Compound, System, Theory, Remark, "E_ads per H atom (reference ½ H₂ gas, exothermic < 0) [eV]"
H-atom adlayer on Mo₃Si(110) (Si-terminated), 10.3 H atoms/nm², RPBE on rescaled rev-vdW-DF2 geometries, the same calculation in rev-vdW-DF2 missed its lab check on pure metals, -0.02